## Al3Sc2YN6 in C2/m, No. 12, under biaxial strain of +1% in the (001) plane
LDA results
electron effective mass m*: 0.35 m_0

## K2Zn3P2Br2 in Ima2, +4.5% shear strain between [001] and [100]
RPBE results
electron effective mass m*: 0.29 m_0